GaEt3 adsorbed on fluorinated anatase TiO2(101), with 5.2 terminal F and 5.2 bridging F per nm², coverage 0.86 per nm², intact
functional: r2SCAN+rVV10
remark: partly dissociated, with a bond stretched by over 18%; the gap nearly closes, so it's sensitive to the cell and method
length of the shortest adsorbate-to-surface Ga-F bond: 1.98 Å
largest change in Ga-C bond length on adsorption: 0.420 Å
maximum adsorption-induced C–C bond length change: -0.048 Å
largest change in C-H bond length on adsorption: -0.010 Å